Calculations on the (100) surface plane of AuBaGa2Mg (space group Imm2) (film thickness 6.7 Å) with GGA-PBEsol yield an E_surf of 0.88 J/m².
With GGA-PBEsol, we obtain for the (110) surface of Ag2CdGeSe2Te2 (space group Fmm2) (15.3 Å film) a mean NN distance of 2.548 Å, a separation of the film's two opposite outermost atomic planes of 15.49 Å and a smallest interatomic separation of 2.390 Å.
Calculations on the (101) surface plane of HfZn3Zr2 (space group P4/mmm) (film thickness 12.4 Å) with HSE yield an electron work function of 3.86 eV.
Calculations on RbS2Sb (space group P-1) with r²SCAN (remark: doubtful) yield an effective mass of electrons of 0.77 mₑ.
Calculations on the point defect Vac_Bi^0 (9-fold site) in Ba7Bi3O2 (space group I4/mmm) (24 atoms per supercell, pure elements as reference) with r2SCAN+SOC (remark: doubtful: it includes the strain energy of another functional's geometry) yield a ΔEf of 4.01 eV.
With optB88-vdW, we obtain for the (100) surface of Nb3Ge2 (space group P4/mbm) (6.8 Å film) (remark: doubtful: it includes the strain energy of another functional's geometry) an E_surf of 2.14 J/m².
Calculations on the (010) surface plane of AgAuSn2 (space group P21/m) (film thickness 4.3 Å) with WC yield a density of states within about 0.2 eV of the Fermi energy of 0.458 states/eV per atom.
With HSE12, we obtain for the point defect Li_i^0 in matlockite-type ClEuO (cell size N_atoms = 24) a net spin magnetisation per cell of 49 μB and a largest single-site spin moment (m_max) of 6.088 μB.
Calculations on ordered Mg0.625Zn0.375O (space group P2/m) with r²SCAN yield an a of 5.182 Å, a unit-cell edge length b of 2.994 Å and a cell length c of 9.900 Å.
With MEAM (force field), we obtain for Co4Ni3 (space group P63/m) a V/N of 11.0 A^3/atom.
With HSE, we obtain for the point defect In_Sn (site 2 of 3) in CaPd6Sn6 (space group C2/m) (1/12 substitution) a ΔE_sub of -0.15 eV.
With HSE06+D3(BJ), we obtain for the point defect Vac_Zr^0 in HfSe2Te2Zr (space group P-3m1) (48 atoms per supercell, pure elements as reference) (remark: doubtful: it includes the strain energy of another functional's geometry) a ΔEf of 5.72 eV.
With BEEF-vdW, we obtain for the (0001) surface of Pd8AuSn6 (space group R-3) (10.9 Å film) (remark: doubtful) a density of states within about 0.2 eV of the Fermi energy of 0.422 states/eV per atom.
With SevenNet-l3i5 (machine-learned potential), we obtain for IrV8 (space group I4/mmm) a V/N of 13.8 A^3/atom.
Calculations on the (100) surface plane of Pt5W (space group Cmmm) (film thickness 3.9 Å) with GGA-PBEsol yield a density of states within about 0.2 eV of the Fermi energy of 0.904 states/eV per atom.
With r2SCAN+D3(BJ)-ATM, we obtain for the point defect Mo_Ca in Ca2O4Sn (space group Pbam) (1/8 substitution) a ΔE_sub of 6.38 eV.
With r²SCAN, we obtain for the (110) surface plane of GaSc3Zn2 (space group P4/mmm) (film thickness 7.0 Å) an electron work function of 4.01 eV.
With MACE-MPA-0 (machine-learned potential), we obtain for Au2Nb3Zr3 (space group R32) a bulk modulus B of 134 GPa.
With r²SCAN, we obtain for AsBiS6Sr (space group P312) a formation energy per atom of -0.38 eV per atom.
Calculations on Hf4Zr4MoW3Ir4 (space group P-43m) with HSE yield a V/N of 17.7 A^3/atom.
With DFT-LDA, we obtain for AgSbS (space group Pnma) a computed band-gap energy of 0.00 eV.
Calculations on Fe2Pt3 (space group Fdd2) with DFT-LDA (remark: doubtful: it includes the strain energy of another functional's geometry) yield a formation energy per atom of -0.04 eV per atom.
Calculations on the point defect Si_Al (site 1 of 3) in AgAl5 (space group P-3m1) (1/20 substitution) with MACE-MPA-0 (machine-learned potential) yield a ΔE_sub of 0.47 eV.
Calculations on the point defect Vac_Te^0 (site 1 of 3) in Hg6SeTe5 (space group P2) (cell size N_atoms = 24) with r2SCAN0 yield a computed max. energy gap near EF of 2.291 eV and a computed HOMO-LUMO energy gap ΔEHL of 2.291 eV.